| formula | space group | case | functional | remark | result |
|---|---|---|---|---|---|
| Cu2WS2Se2 | P2 | - | PET-OMat-S+D3(BJ) (machine-learned potential) | - | formation energy per atom -0.34 eV/atom |
| ordered Ga$_{0.25}$Al$_{0.75}$As$_{0.75}$Sb$_{0.25}$ (010) | Cm | slab thickness = 10.2 Å | PBE0@PBE | - | electron affinity 3.94 eV |
| HfSiC2 | R3m | - | PBEsol | doubtful | m$_e$* 0.43 mₑ |
| Al$_4$Ti | C2/m | - | PBE | - | cell volume per atom 16.7 Å³/atom |
| Nb$_2$TaC$_3$ | P-3m1 | substitutional W impurity at the Nb site (W$_\text{Nb}$), 1/8 substitution | optB88-vdW | - | DOS within ~0.4 eV of E$_F$ 0.353 states/eV per atom |
| ordered In$_{0.25}$Al$_{0.75}$P$_{0.25}$As$_{0.75}$ | Pm | - | PBE+D3(BJ) | - | cell volume per atom 23.4 Å³/atom |
| ordered In$_{0.5}$Ga$_{0.5}$Se | P3m1 | - | PBE+D3 | - | calculated direct gap E$_g$,dir 0.327 eV |
| cubic SnMg$_2$ (110) | - | slab thickness = 11.9 Å | LDA | doubtful | DOS within ~0.2 eV of E$_F$ 0.064 states/eV per atom |